With LAK, we obtain for the (110) surface plane of aluminum orthotantalate (space group C2/m) (7.2 Å film) (remark: doubtful: it includes the strain energy of another functional's geometry) a surface energy of 0.91 J m-2.